According to DFT-r2SCAN, Pt3AuSn6 [R-3m] has a plasma frequency ωp of 4.86 eV, an rms band velocity at the Fermi level of 8.25 ×10⁵ m/s, an electrical resistivity times electron MFP of 18.4 ×10⁻¹⁶ Ω m², a min. plasma freq. of 3.39 eV, a largest principal value of ωp of 5.45 eV and a ρλ along the most favorable axis of 14.8 ×10⁻¹⁶ Ω m². At the DFT-r2SCAN level, MgCd2RuO6 [P21/c] shows a plasma frequency ωp of 1.37 eV, an rms band velocity at the Fermi level of 1.43 ×10⁵ m/s, an electrical resistivity times electron MFP of 41.0 ×10⁻¹⁶ Ω m², a min. plasma freq. of 1.30 eV, a largest principal value of ωp of 1.42 eV and a ρλ along the most favorable axis of 37.7 ×10⁻¹⁶ Ω m². According to DFT-r2SCAN, Pt4Sb [Imma] has a plasma frequency ωp of 3.41 eV, an rms band velocity at the Fermi level of 3.93 ×10⁵ m/s, an electrical resistivity times electron MFP of 18.2 ×10⁻¹⁶ Ω m², a min. plasma freq. of 2.87 eV, a largest principal value of ωp of 3.79 eV and a ρλ along the most favorable axis of 15.1 ×10⁻¹⁶ Ω m². At the DFT-r2SCAN level, ZrRu2Si2 [I4/mmm] shows a plasma frequency ωp of 5.15 eV, an rms band velocity at the Fermi level of 7.05 ×10⁵ m/s, an electrical resistivity times electron MFP of 13.3 ×10⁻¹⁶ Ω m², a min. plasma freq. of 4.52 eV, a largest principal value of ωp of 6.23 eV and a ρλ along the most favorable axis of 9.88 ×10⁻¹⁶ Ω m². According to r2SCAN+rVV10, Eu2PI [R-3m] has a plasma frequency ωp of 0.84 eV, an rms band velocity at the Fermi level of 1.52 ×10⁵ m/s, an electrical resistivity times electron MFP of 135 ×10⁻¹⁶ Ω m², a min. plasma freq. of 0.67 eV, a largest principal value of ωp of 0.92 eV and a ρλ along the most favorable axis of 116 ×10⁻¹⁶ Ω m². At the r2SCAN+rVV10 level, GeBSe4 [I41/a] shows a plasma frequency ωp of 3.13 eV, an rms band velocity at the Fermi level of 4.69 ×10⁵ m/s, an electrical resistivity times electron MFP of 24.6 ×10⁻¹⁶ Ω m², a min. plasma freq. of 0.26 eV, a largest principal value of ωp of 3.83 eV and a ρλ along the most favorable axis of 16.5 ×10⁻¹⁶ Ω m². At the DFT-r2SCAN level, Ir3Zn8 [C2/m] shows a plasma frequency ωp of 4.44 eV, an rms band velocity at the Fermi level of 6.62 ×10⁵ m/s, an electrical resistivity times electron MFP of 17.6 ×10⁻¹⁶ Ω m², a min. plasma freq. of 3.92 eV, a largest principal value of ωp of 5.22 eV and a ρλ along the most favorable axis of 13.6 ×10⁻¹⁶ Ω m². At the r2SCAN+rVV10 level, Tl2AgHg2Br8 [C2/m] shows a plasma frequency ωp of 1.31 eV, an rms band velocity at the Fermi level of 3.78 ×10⁵ m/s, an electrical resistivity times electron MFP of 108 ×10⁻¹⁶ Ω m², a min. plasma freq. of 0.06 eV, a largest principal value of ωp of 2.27 eV and a ρλ along the most favorable axis of 36.1 ×10⁻¹⁶ Ω m². According to DFT-r2SCAN, LaIr2Zn2B [P4/mmm] has a plasma frequency ωp of 2.80 eV, an rms band velocity at the Fermi level of 5.15 ×10⁵ m/s, an electrical resistivity times electron MFP of 34.1 ×10⁻¹⁶ Ω m², a min. plasma freq. of 2.66 eV, a largest principal value of ωp of 3.05 eV and a ρλ along the most favorable axis of 30.4 ×10⁻¹⁶ Ω m². According to DFT-r2SCAN, Y3Ag2Si3 [Cmcm] has a plasma frequency ωp of 2.37 eV, an rms band velocity at the Fermi level of 4.46 ×10⁵ m/s, an electrical resistivity times electron MFP of 42.6 ×10⁻¹⁶ Ω m², a min. plasma freq. of 1.75 eV, a largest principal value of ωp of 2.80 eV and a ρλ along the most favorable axis of 33.0 ×10⁻¹⁶ Ω m². At the DFT-r2SCAN level, BaCoIrAs2 [I-4m2] shows a plasma frequency ωp of 3.32 eV, an rms band velocity at the Fermi level of 3.98 ×10⁵ m/s, an electrical resistivity times electron MFP of 20.0 ×10⁻¹⁶ Ω m², a min. plasma freq. of 2.50 eV, a largest principal value of ωp of 3.66 eV and a ρλ along the most favorable axis of 16.5 ×10⁻¹⁶ Ω m². According to DFT-r2SCAN, YCo2Al [Pmma] has a plasma frequency ωp of 3.17 eV, an rms band velocity at the Fermi level of 3.21 ×10⁵ m/s, an electrical resistivity times electron MFP of 18.0 ×10⁻¹⁶ Ω m², a min. plasma freq. of 2.31 eV, a largest principal value of ωp of 3.71 eV and a ρλ along the most favorable axis of 13.7 ×10⁻¹⁶ Ω m². At the DFT-r2SCAN level, Ta4Nb5Au [P4/mmm] shows a plasma frequency ωp of 5.55 eV, an rms band velocity at the Fermi level of 4.47 ×10⁵ m/s, an electrical resistivity times electron MFP of 7.60 ×10⁻¹⁶ Ω m², a min. plasma freq. of 4.45 eV, a largest principal value of ωp of 6.03 eV and a ρλ along the most favorable axis of 6.35 ×10⁻¹⁶ Ω m². At the r2SCAN+rVV10 level, La2GeS [I41/amd] shows a plasma frequency ωp of 1.28 eV, an rms band velocity at the Fermi level of 2.94 ×10⁵ m/s, an electrical resistivity times electron MFP of 97.9 ×10⁻¹⁶ Ω m², a min. plasma freq. of 1.28 eV, a largest principal value of ωp of 1.30 eV and a ρλ along the most favorable axis of 94.7 ×10⁻¹⁶ Ω m². At the DFT-r2SCAN level, Ti4InAl [C2/m] shows a plasma frequency ωp of 2.17 eV, an rms band velocity at the Fermi level of 2.75 ×10⁵ m/s, an electrical resistivity times electron MFP of 31.2 ×10⁻¹⁶ Ω m², a min. plasma freq. of 1.87 eV, a largest principal value of ωp of 2.62 eV and a ρλ along the most favorable axis of 23.7 ×10⁻¹⁶ Ω m². According to DFT-r2SCAN, MgTiCoRh [F-43m] has a plasma frequency ωp of 3.21 eV, an rms band velocity at the Fermi level of 3.95 ×10⁵ m/s and an electrical resistivity times electron MFP of 20.6 ×10⁻¹⁶ Ω m².